## K2TiPoS2 (space group Cmcm)
r²SCAN+rVV10 results
⟨V_Bader⟩(K): 21.9 Å^3
⟨V_Bader⟩(Ti): 10.4 Å^3
⟨V_Bader⟩(Po): 56.0 Å^3
⟨V_Bader⟩(S): 31.2 Å^3

## C8H8FNO2 (space group P21/c)
r²SCAN+rVV10 results
⟨V_Bader⟩(C): 9.6 Å^3
⟨V_Bader⟩(H): 4.9 Å^3
⟨V_Bader⟩(O): 17.0 Å^3
⟨V_Bader⟩(N): 12.7 Å^3
⟨V_Bader⟩(F): 15.4 Å^3

## Ti5Mn4Al (space group P4/mmm)
r²SCAN results
⟨V_Bader⟩(Ti): 10.7 Å^3
⟨V_Bader⟩(Mn): 17.2 Å^3
⟨V_Bader⟩(Al): 18.6 Å^3

## I2O5 (space group P21/c)
r²SCAN results
⟨V_Bader⟩(I): 16.0 Å^3
⟨V_Bader⟩(O): 15.6 Å^3

## C6H14N4O2 (space group C2/c)
r²SCAN+rVV10 results
⟨V_Bader⟩(C): 6.4 Å^3
⟨V_Bader⟩(H): 4.9 Å^3
⟨V_Bader⟩(O): 16.1 Å^3
⟨V_Bader⟩(N): 14.8 Å^3

## Sn2PO4 (space group C2)
r²SCAN+rVV10 results
⟨V_Bader⟩(Sn): 26.2 Å^3
⟨V_Bader⟩(P): 2.8 Å^3
⟨V_Bader⟩(O): 16.9 Å^3

## Pd3BiTe (space group P2/m)
r²SCAN results
⟨V_Bader⟩(Pd): 18.2 Å^3
⟨V_Bader⟩(Bi): 25.2 Å^3
⟨V_Bader⟩(Te): 29.5 Å^3

## ScGa2 (space group P6/mmm)
r²SCAN results
⟨V_Bader⟩(Sc): 12.0 Å^3
⟨V_Bader⟩(Ga): 20.2 Å^3

## AcHF4 (space group Cmcm)
r²SCAN results
⟨V_Bader⟩(Ac): 20.6 Å^3
⟨V_Bader⟩(H): 0.9 Å^3
⟨V_Bader⟩(F): 16.2 Å^3

## TlPbMnCl6 (space group P1)
r²SCAN+U+rVV10 results
⟨V_Bader⟩(Tl): 28.7 Å^3
⟨V_Bader⟩(Pb): 25.8 Å^3
⟨V_Bader⟩(Mn): 9.6 Å^3
⟨V_Bader⟩(Cl): 27.4 Å^3

## Sr2WN3 (space group C2/c)
r²SCAN results
⟨V_Bader⟩(Sr): 17.5 Å^3
⟨V_Bader⟩(W): 13.7 Å^3
⟨V_Bader⟩(N): 16.9 Å^3

## Cu2HgSnTe2S2 (space group Fmm2)
r²SCAN+rVV10 results
⟨V_Bader⟩(Cu): 15.5 Å^3
⟨V_Bader⟩(Hg): 26.4 Å^3
⟨V_Bader⟩(Sn): 22.5 Å^3
⟨V_Bader⟩(Te): 35.2 Å^3
⟨V_Bader⟩(S): 25.6 Å^3

## Rb2CoBr4 (space group Pnma)
r²SCAN+U+rVV10 results
⟨V_Bader⟩(Rb): 29.5 Å^3
⟨V_Bader⟩(Co): 13.7 Å^3
⟨V_Bader⟩(Br): 41.3 Å^3

## Cu2Ag3 (space group C2/m)
r²SCAN results
⟨V_Bader⟩(Cu): 12.1 Å^3
⟨V_Bader⟩(Ag): 16.9 Å^3

## MgIrIn (space group Pmmm)
r²SCAN results
⟨V_Bader⟩(Mg): 7.0 Å^3
⟨V_Bader⟩(Ir): 31.6 Å^3
⟨V_Bader⟩(In): 22.7 Å^3

## Ba4BiAsO (space group I4mm)
r²SCAN+rVV10 results
⟨V_Bader⟩(Ba): 29.7 Å^3
⟨V_Bader⟩(Bi): 61.0 Å^3
⟨V_Bader⟩(As): 49.1 Å^3
⟨V_Bader⟩(O): 16.7 Å^3

## C18H16Cl2N4Pd (space group P-1)
r²SCAN+rVV10 results
⟨V_Bader⟩(N): 11.4 Å^3
⟨V_Bader⟩(H): 6.1 Å^3
⟨V_Bader⟩(Pd): 18.8 Å^3
⟨V_Bader⟩(C): 10.7 Å^3
⟨V_Bader⟩(Cl): 30.9 Å^3

## PbY2Si2S8 (space group Cc)
r²SCAN results
⟨V_Bader⟩(Pb): 25.1 Å^3
⟨V_Bader⟩(Y): 15.1 Å^3
⟨V_Bader⟩(Si): 5.3 Å^3
⟨V_Bader⟩(S): 29.0 Å^3

## Co2PdPt8 (space group C2/m)
r²SCAN results
⟨V_Bader⟩(Co): 9.8 Å^3
⟨V_Bader⟩(Pd): 13.8 Å^3
⟨V_Bader⟩(Pt): 16.0 Å^3

## NiSbF (space group Pmmn)
r²SCAN results
⟨V_Bader⟩(Ni): 12.9 Å^3
⟨V_Bader⟩(Sb): 19.8 Å^3
⟨V_Bader⟩(F): 11.4 Å^3

## HfPd9Sb2 (space group P4/mmm)
r²SCAN results
⟨V_Bader⟩(Hf): 12.4 Å^3
⟨V_Bader⟩(Pd): 16.2 Å^3
⟨V_Bader⟩(Sb): 17.5 Å^3

## BaRh12Si6 (space group R-3m)
r²SCAN results
⟨V_Bader⟩(Ba): 24.9 Å^3
⟨V_Bader⟩(Rh): 17.4 Å^3
⟨V_Bader⟩(Si): 9.7 Å^3

## Ta6Rh5Pd (space group Immm)
r²SCAN results
⟨V_Bader⟩(Ta): 13.9 Å^3
⟨V_Bader⟩(Rh): 17.4 Å^3
⟨V_Bader⟩(Pd): 17.2 Å^3

## Sr4MnN4 (space group P-1)
r²SCAN results
⟨V_Bader⟩(Sr): 20.7 Å^3
⟨V_Bader⟩(Mn): 8.6 Å^3
⟨V_Bader⟩(N): 18.6 Å^3